Formula & Symmetry & Case & Method & Remark & Result \\
\hline
LuNi$_{2}$Ge$_{2}$ & No. 139 & (110) top surface, current in that plane and perpendicular to [1-11], single crystal with fully diffuse surfaces & r2SCAN + a Boltzmann size-effect model & not checked against measurements; its bulk resistivity comes from a calculation that missed its lab check & electrical resistivity as a 5 nm thin film at 295 K 36.8 μΩ cm; electrical resistivity as a 10 nm thin film at 295 K 31.7 μΩ cm; electrical resistivity as a 20 nm thin film at 295 K 29.0 μΩ cm \\
Al$_{3}$Ni & No. 62 & Ni-on-Al antisite defect (Ni$_\text{Al}$), site of multiplicity 4 and symmetry .m. & RPBE + dilute-defect thermodynamics & not checked against measurements & E$_{f}$^eff (300 °C, stoichiometric) 1.29 eV; apparent activation energy of defect formation at 300 °C for a 0.2 at.% Al excess 2.59 eV; apparent activation energy of defect formation at 300 °C for a 0.2 at.% Ni excess 0.32 eV \\
dissociative attachment (e + MoBr → Mo⁻ + Br, gas phase) & - & - & PBE0-D3(BJ)//ωB97X-D3(BJ) & not checked against measurements; includes a large, rough spin-orbit shift & thermochemical threshold at 0 K 2.85 eV \\
gaseous MoMeF4 & - & name: tetrafluoro(methyl)molybdenum & ωB97X-D3(BJ) & - & zero-point vibrational energy (ZPVE) 1.229 eV \\
interstitial H near the SiO$_{2}$/Si(110) interface & - & 2.2 Å into the Si from interface 1, bonded to 2 Si at charge +1, bonded to 1 Si at charge -1 & TASK & one site in one model; shallow levels aren't counted & stable defect charge at E$_{F}$ − E$_{V}$ = 0, with E$_{V}$ that of Si 1 e; equilibrium charge state at E$_{F}$ = E$_{C}$ in Si -1 e \\
threefold-coordinated Si with back bonds to one Ge, one O and one Si near the interface of HfO$_{2}$/SiO$_{2}$ on Si-strained Si$_{0.75}$Ge$_{0.25}$(001) & - & 0.6 Å into the Si0.75Ge0.25 from interface 1, the upper (001) face of Si0.75Ge0.25 against SiO2, total charge 0, reaction: among the atoms of Si-Cl + H2O, a step that breaks Si-Cl and O-H and forms Si-O, Hf-Cl and O-H & RPBE & one path at one site in one model; not checked against measurements & reaction energy (negative = exothermic) -2.06 eV \\
α-quartz silicon dioxide & No. 154 & C substitutional on O (C$_\text{O}$), net spin 1 μB at charge +1 and 2 μB at charge 0, in a metastable form at charge 0 & DFT-r2SCAN & one charge is never the lowest (negative U); this method missed its lab check & E(+1/0) - E$_{VBM}$ 4.01 eV; donor ionization energy (+1/0) 2.60 eV \\
beta-silicon nitride & No. 176 & Pd substitutional on Si (Pd$_\text{Si}$), net spin 2 μB at charge 0 and 3 μB at charge -1 & HISS & the spin is unsure; such values missed their lab check & vertical emission energy for radiative capture of an electron by the defect in charge state 0 4.22 eV; vertical electron photoionization energy of the defect in charge state -1 5.72 eV; vertical emission energy for radiative hole capture at charge state -1 0.90 eV; vertical excitation energy from the VBM to the defect level, initial charge state 0 2.41 eV \\
CH3CH2O adsorbed on Mo(110) precovered with 5.3 Br per nm² & - & 1.12 nm² cell & rev-vdW-DF2 & this method missed its lab check on clean surfaces; the layer rearranges into a higher form than its reference, and a lower one may exist & formation energy taking CH$_{4}$(g), H$_{2}$O(g) and H$_{2}$(g) as reference states 0.28 eV; ΔΔE_ads vs. clean surface (positive = weaker binding) 0.43 eV \\
iridium & No. 225 & substrate-free layer, 3 nm thick, parallel to the (110) plane, 22 atomic layers & DFT-r2SCAN & this method missed its lab check on elements' work functions & Φ 4.92 eV \\
CH$_{2}$CCHCCH$_{2}$(ads) on the mixed Sc–Si termination of ScSi(010) (unit cell edges c < a < b) & - & - & rev-vdW-DF2 & - & shortest C-Sc distance (adsorbate C, surface Sc) 2.44 Å; shortest C-Si distance (adsorbate C, surface Si) 1.89 Å; longest carbon-carbon bond length in the adsorbate 1.53 Å \\
N vacancy near the interface of Si$_{3}$N$_{4}$ on the polar faces of Al$_{0.25}$Ga$_{0.75}$N & - & 3.4 Å into the amorphous Si3N4 from interface 1, the metal face, (0001), of Al0.25Ga0.75N against Si3N4, at a site bonded to 3 Si & DFT-r2SCAN & one site in one model; shallow levels aren't counted; includes a wider rearrangement of the stack & stable charge state at the VBM of Al$_{0.25}$Ga$_{0.75}$N 1 e; stable charge q at the Al$_{0.25}$Ga$_{0.75}$N conduction-band edge Fermi level position -1 e \\
Ru(0001) with 1.0×10¹⁴ F/cm² on its terrace & - & etch step *RuF4 + *F → RuF5(g) (the Ru is an adatom, and takes F from the terrace), 1.01 nm² cell & rev-vdW-DF2//r2SCAN+rVV10 & not checked against measurements; other bonds change too; the open-shell product is less sure & E$_{des}$(product) 4.65 eV; E$_{des}$ (from the most stable adsorbed form found) 4.36 eV \\
Y/Ta co-substituted Hf$_{0.5}$Zr$_{0.5}$O$_{2}$ (monoclinic, P21/c) with cation fractions of 6.25% and 6.25%, respectively & - & stress-free, one quasi-random Hf14Zr14Y2Ta2O64 cell & DFT-r2SCAN & - & ε$_{r}$^S (static, mean) 19.4; lowest eigenvalue of the clamped static dielectric tensor 15.9; intermediate principal static dielectric constant at constant strain 20.3; highest principal static k value at fixed strain 22.0 \\
Ti(CH3NCH2)(N(CH3)2)3 adsorbed on Si-terminated TiSi(210) (axes b < c < a) & - & - & rev-vdW-DF2 & - & Bader charge on the adsorbate (net) -0.91 e; adsorbate-induced work function change, one adsorbate per 1.95 nm² -0.86 eV; highest adsorbate normal-mode frequency (harmonic approximation) 3054 cm⁻¹ \\
freestanding HfO$_{2}$ membrane with (101) faces and 8 cation layers, derived from the polar oIII polymorph (Pca2_1) & - & polar axis c, in-plane lattice relaxed, with areas as cut, bare, faces named by its polarization as cut & r2SCAN+rVV10 & not checked against measurements; the film left that phase as it relaxed, and what it became depends on the search & avg. O bond length (O CN = 2, negative polar face) 2.00 Å; ⟨q$_{Bader}$⟩ of O bound to 2 cations at the P− face -1.26 e; avg. O bond length (O CN = 3, negative polar face) 2.10 Å; ⟨q$_{Bader}$⟩ of O bound to 3 cations at the P− face -1.30 e \\
otherwise clean GaN(11-20) & - & reaction H2O(g) + CH3* → OH* + CH4(g) (exchange with a surface group; the molecule's H atom bonds to the surface group's C atom, and the rest of the molecule stays on the surface) at a surface Ga atom, a neighbouring N bears H, 1.14 nm² cell & HSE06-D3(BJ)//r2SCAN+rVV10 & its k-points omit Γ, so the gap may be too wide & calculated electronic gap of the thin slab model with its surface states prior to the reaction step 3.47 eV; energy of the slab's highest occupied state with respect to vacuum prior to reaction -6.12 eV; lowest unoccupied orbital energy of the unreacted slab on the vacuum scale -2.65 eV; calculated thin-slab E$_{g}$ including surface states after reaction and desorption of any gaseous byproduct 3.12 eV; highest occupied level of the slab relative to the vacuum level after the reaction and removal of any gaseous product -6.34 eV; E$_{LUMO}$ of the reacted slab vs. vacuum (any gas-phase product removed) -3.22 eV \\
I atom transfer from adsorbed SiBrI to the Si-terminated TaSi$_{2}$(10$\bar{1}$2) surface, leaving SiBr* & - & - & optB88-vdW//rev-vdW-DF2 & not checked against measurements; the surface itself rearranges & reaction energy E$_{rxn}$, non-interacting separate adsorbates -0.92 eV \\
gas-phase dissociative electron attachment e⁻ + MoCl4(NEt2) → MoCl3(NEt2)⁻ + Cl & - & - & ωB97M-V//ωB97X-D3(BJ) & not checked against measurements; far from the other functionals & thermochemical threshold at 0 K -0.01 eV \\
acid hydrolysis of the Si–N bond in the SiCN cluster model Si(CH$_{3}$)(OH)$_{2}$-NHSiH$_{3}$ by aqueous H$_{3}$O⁺ & - & 3 further explicit waters, etchant at 1 mol/L, associative path & LC-ωPBE-D3(BJ)/SMD//B3LYP-D4 & this method missed its lab check; the change with temperature is unreliable; ωB97M-V's Si-N barriers are far below those from measured etch rates & log₁₀(k$_{TST}$/s⁻¹) per bond (80 °C, [etchant] = 1 M) 4.6; log₁₀(k$_{TST}$/s⁻¹) per bond (160 °C, [etchant] = 1 M) 4.2 \\
the Σ3 (22-1)/(001)[1-10] asymmetric tilt grain boundary in rock-salt HfN & - & - & DFT-r2SCAN & not checked against measurements; a lower structure may exist & work of separation W$_{sep}$ to relaxed, clean crystal surfaces 2.82 J/m² \\
single Cu adatom on bare wurtzite ZnO(10-10) & - & - & r2SCAN+rVV10 & this method missed its lab check on barriers & hopping diffusion barrier along the second easiest direction 1.007 eV \\
surface step RhO(acac)* → RhO* + acac* on the Rh(111) surface & - & acac: acetylacetonate & r2SCAN+rVV10//rev-vdW-DF2 & this method puts whole depositions too far uphill; the slab's lower magnetic state isn't used & reaction energy E$_{rxn}$, non-interacting separate adsorbates 0.69 eV \\
V-phase Sc$_{2}$AlSi$_{2}$ & - & r2SCAN structure & HSE06 + Boltzmann transport with a constant relaxation time & the same calculation in r2SCAN missed its lab check on Hall coefficients for a constant mean free path & ordinary Hall coefficient for B ∥ a and ω$_{cτ}$ ≪ 1 at 295 K (R$_{H}$ < 0 for electrons) 4.87 ×10⁻¹⁰ m³/C; low-field ordinary Hall coefficient R$_{H}$ at 295 K for B ∥ c -6.25 ×10⁻¹⁰ m³/C; ordinary Hall effect (OHE) coefficient averaged over orientations at 295 K (weak field, negative for electrons) 1.16 ×10⁻¹⁰ m³/C \\
e + SeCl$_{2}$ → Cl + SeCl+ + 2e (dissociative ionization, gas phase) & - & - & PBE0-D3(BJ)//ωB97X-D3(BJ) & not checked against measurements & thermochemical threshold at 0 K 11.79 eV \\
N on O's site in amorphous InGaZnO4 & - & at an O site originally bonded to Zn at 1.91 Å, In at 2.09 Å, In at 2.18 Å, In at 2.27 Å & DFT-r2SCAN & a learned potential made the glass; not checked against measurements, and a related check on crystals missed; one site in one model & energy of reaction of ½N$_{2}$ with the oxygen vacancy of charge 0 to give a filled site of charge -1 (Fermi level at the bottom of the conduction band, negative if energetically favourable) 0.23 eV; energy of reaction of ½N$_{2}$ with the oxygen vacancy of charge +2 to give a filled site of charge -1 (Fermi level at the bottom of the conduction band, negative if energetically favourable) -0.60 eV \\
otherwise clean Si(001)-2×1, with one Ge atom in the nearest like top site that isn't bonded to the site & - & reaction Cl* + H* → HCl(g) (recombinative desorption) at neighbouring atoms of two dimers in one row (Si-Cl and Si-H), 2.36 nm² cell & RPBE//r2SCAN+rVV10 & not checked against measurements & reaction energy ΔE$_{r}$ to the isolated products 1.85 eV \\
the gas-phase dissociative electron attachment e⁻ + TiBr4 → TiBr3⁻ + Br & - & - & CCSD(T)//ωB97X-D3(BJ) & not checked against measurements; a large triples correction & thermochemical threshold at 0 K 1.15 eV \\
free pair of neutral scandium and nickel atoms & - & lowest electronic state found, positive if the Ni end is positive & scalar-relativistic r2SCAN & - & dipole moment with the atoms 0.2 Å apart 1.38 D; dipole moment with the atoms 0.25 Å apart 1.50 D; dipole moment with the atoms 0.3 Å apart 1.15 D; dipole moment with the atoms 0.35 Å apart 0.61 D; dipole moment with the atoms 0.4 Å apart -1.92 D; dipole moment with the atoms 0.45 Å apart -3.23 D \\
(001)-oriented ferroelectric BaTiO$_{3}$ film (P4mm) sandwiched between short-circuited ruthenium-terminated RuAl(001) electrodes & - & 16 cation planes thick, ending in TiO2 below and BaO above, CsCl-type RuAl strained to fit the film, abrupt single-domain model, polarized toward the top interface, planes counted from the interface that the polarization points away from & r2SCAN+rVV10 & not checked against measurements; the electrode is strained by up to 5.9% & average cation Bader charge in cation layer 7 2.30 e; average cation Bader charge in cation layer 8 1.56 e; average cation Bader charge in cation layer 9 2.30 e; average cation Bader charge in cation layer 10 1.56 e; average cation Bader charge in cation layer 11 2.30 e; average cation Bader charge in cation layer 12 1.56 e \\
bare, unpassivated ($\bar{1}$11) surface of the monoclinic polymorph of ZrO$_{2}$ & - & C atom (in C3H9Si; bonded to 3 H and Si; one of 3 alike) of the adsorbed product of the step SiMe3(NMe2) → SiMe3* + NMe2*, coverage 0.75 per nm² & HSE06 ΔSCF on r2SCAN+rVV10 geometries & not checked against measurements; the product may have lower forms & C 1s core-electron binding energy (CEBE) relative to that of C with 3 H and one Si as bonded neighbours in the free Me3SiNMe2 molecule -0.30 eV \\
zero-bias MIM junction of FE Hf$_{0.5}$Zr$_{0.5}$O$_{2}$(001) (Pca2_1) with W(110) on both sides & - & 8 cation planes thick, ordered alloy, bcc W strained to fit the film, abrupt single-domain model, polarization counted from cubic fluorite, with 1/2 O added for each outermost cation at its top interface, polarized away from the top interface & RPBE on r2SCAN+rVV10 geometries & the same calculation in HSE06 missed its lab check & Φ$_{n}$ (P pointing away from the interface) 1.49 eV; electron Schottky barrier height with polarization pointing toward the interface 1.68 eV; hole Schottky barrier height with polarization pointing away from the interface 2.66 eV; hole barrier Φ$_{h}$ at the interface with positive bound polarization charge 2.47 eV \\